According to DFT-PBE, rubidium potassium niobium oxide (RbKNb₂O₆) in P4mm ((1+1) SL) has a D_calc of 4.133 g/cm³, a mean NN distance of 2.087 Å, a lattice parameter a of 5.441 Å, a unit-cell parameter c of 5.515 Å, a mean bond length at the K site for 12-fold coordination of 3.190 Å and a mean bond length at the Rb site for 12-fold coordination of 3.220 Å.